{"formula": "orthorhombic W2RuPt3Ni2", "sg": "No. 69", "xc": "PET-OMat-S (machine-learned potential)", "remark": "doubtful: the cell and its end members may not have kept one structure", "alloy formation enthalpy from the P4/mmm parent compounds WRu2Ni and WPt2Ni [meV per atom]": -32.68}